HgCdSTe in R3m by PBE+D4 (remark: doubtful: it includes the strain energy of another functional's geometry) -> ΔEf -0.31 eV atom⁻¹